P63/mmc C(0001) on Pnma Cs2S(001) | r²SCAN+rVV10 with HSE06 band edges (remark: this method failed a lab check: a barrier's change between two metals on one substrate) | electron barrier: 2.71 eV | hole barrier: 0.510 eV
SnSe2/PtTeS bilayer | r²SCAN+rVV10 | binding energy: 14.3 meV/Å² | spacing: 3.32 Å | interface dipole: -0.194 eV
La2TiO5(100) contacted by ScSe(100) | r²SCAN+rVV10 with HSE06 band edges (remark: this method failed a lab check: a barrier's change between two metals on one substrate) | electron barrier: 0.549 eV | hole barrier: 4.55 eV
TaB2(10-12) grown on Zr2InN(10-10), lattice match 4 | r²SCAN+rVV10 | work of separation: 2.11 J/m² | shortest distance across: 2.53 Å | contact potential: 0.412 eV
NaScO2(0001) grown on CuGaSe2(101) | r²SCAN+rVV10 | work of separation: 0.292 J/m² | shortest distance across: 2.95 Å | interface dipole: -2.14 eV
RuS2(100) grown on tetragonal BaTiO3(100) | r²SCAN+rVV10 | work of separation: 0.999 J/m² | shortest distance across: 2.58 Å | interface dipole: -0.830 eV
SrP(10-10) grown on NaHoS2(10-14) | r²SCAN+rVV10 | work of separation: 1.15 J/m² | shortest distance across: 2.85 Å | interface dipole: -0.972 eV
CaNb on amorphous HfO2 | r²SCAN with HSE06 band edges (remark: a learned potential made the glass; doubtful) | hole barrier: 4.63 eV
tetragonal ZrO2(100) contacted by V(110), lattice match 2 | r²SCAN+rVV10 with HSE06 band edges (remark: this method failed a lab check: a barrier's change between two metals on one substrate) | electron barrier: 0.893 eV | hole barrier: 4.80 eV
BeTe(110) grown on CuInSe2(110) | r²SCAN+rVV10 | work of separation: 1.14 J/m² | shortest distance across: 2.21 Å | interface dipole: -0.0124 eV
Mo(110) on NaF(001) (rock salt structure) | r²SCAN+rVV10 (remark: this method failed a lab check: a work of adhesion's change between two substrates) | work of separation: 0.420 J/m² | work of adhesion (at most twice the metal's surface energy): 0.423 J/m² | contact angle: 151 degrees
Ag(111) grown on Sr3V2O8(0001) | r²SCAN+rVV10 (remark: this method failed a lab check: work of separation) | work of separation: 0.555 J/m²
Pb(110) grown on BiTaO4(010) | r²SCAN+rVV10 | shortest distance across: 2.28 Å | interface dipole: 1.06 eV
BaWO4(001) grown on Si(100) | r²SCAN+rVV10 | work of separation: 0.970 J/m² | shortest distance across: 1.76 Å | interface dipole: -1.75 eV
I4/mcm V5Si3(110) on P63/mmc Ru(0001) | r²SCAN+rVV10 | work of separation: 5.55 J/m² | shortest distance across: 2.39 Å | contact potential: -1.06 eV
perovskite CaSnO3(100)/SiC(110) [F-43m] interface | r²SCAN+rVV10 with HSE06 band edges | valence offset (film less substrate): -2.41 eV | conduction offset (film less substrate): -0.423 eV
P21/m HfS3(001) on F-43m TiPtSn(110) | r²SCAN+rVV10 with HSE06 band edges | valence offset (film less substrate): -0.984 eV | conduction offset (film less substrate): -0.252 eV
Pm-3m ScPt(110) on P63mc AlN(10-10) | r²SCAN+rVV10 | shortest distance across: 2.17 Å | interface dipole: -0.359 eV
AlSb(111)B contacted by Au(111) | r²SCAN+rVV10 with HSE06 band edges (remark: this method failed a lab check: a barrier's change between two metals on one substrate) | electron barrier: 1.16 eV | hole barrier: 0.390 eV [experiment: Au on AlSb: Schottky barrier for electrons 1.08 eV (n-type), Schottky barrier for holes 0.55 eV (interface Fermi level relative to valence band maximum)]
amorphous SiO2/HfO2 stack with an oxide layer whose cations are 75% barium and 25% lead | r²SCAN (remark: a learned potential made the glass) | threshold shift: -1.37 V | added thickness: 3.13 Å | energy per cation from its crystalline oxide: -1.18 eV
SrZn2P2(0001)/trigonal La2O3(0001) interface | r²SCAN+rVV10 with HSE06 band edges | valence offset (film less substrate): 3.10 eV | conduction offset (film less substrate): -0.726 eV
Lu2WO6(001) grown on Sr2GeSe4(010) | r²SCAN+rVV10 | work of separation: 0.961 J/m² | shortest distance across: 2.31 Å | interface dipole: 0.940 eV
monoclinic HfO2(111)/KrF2(101) interface | r²SCAN+rVV10 with HSE06 band edges | valence offset (film less substrate): 0.766 eV | conduction offset (film less substrate): 1.79 eV
Ag/Ir | r²SCAN | interface energy: 1.07 J/m² | work of separation: 2.36 J/m²